1. Co6Al5Ge (Cmmm), (010) surface, 18.0 Å film: PBEsol total magnetic moment per atom 0.00 μB/atom
2. CuNi3 (No. 166), (11-20)-oriented surface, 4.9 Å film: HSE06 near-Fermi-level density of states (DOS, window half-width ≈ 0.2 eV) 0.325 states/eV per atom, spin polarization near the Fermi level -13.00 %, largest on-site spin moment 1.079 μ_B
3. La6RhCo2 (P-31m), (11-20) surface, 13.9 Å film: rMS-RPBEl near-Fermi-level density of states (DOS, window half-width ≈ 0.2 eV) 0.996 states/eV per atom
4. AgLiSc2Se4 (No. 46): vdW-DF (remark: doubtful: it includes the strain energy of another functional's geometry) enthalpy of mixing ΔH_mix from the P-421m end members ScAgSe2 and ScLiSe2 -0.604 meV/atom